First-principles data

Crystal & Space group & Theory & Bulk modulus [GPa] \\
\hline
Pt₃Au₂ & No. 164 & PBEsol & 238 \\